Computed values

Tantalum at the hafnium position neighboring barium at the hafnium position in monoclinic HfO2 (P21/c) (most stable geometry for each charge state) was studied in HSE06 (remark: the spin is unsure; the pair may not be bound; not checked against measurements), where its relaxation volume (charge -3, Fermi level at the valence band top) equals 21.5 Å³ and its relaxation volume (charge -3, Fermi level at the conduction band bottom) equals 21.3 Å³. Nitrogen at the oxygen position neighboring lanthanum at the zirconium position in ordered Hf0.5Zr0.5O2 (Pc) (alloy with ordered site occupancies, energetically preferred defect structure taken separately for each charge) was studied in r²SCAN (remark: not checked against measurements), where its relaxation volume (charge 0) equals 12.7 Å³, its slope of the formation energy with tensile biaxial strain in the (001) plane (charge 0) equals -187 meV/% and its slope of the formation energy with tensile strain under uniaxial stress along [100] (charge 0) equals -84 meV/%.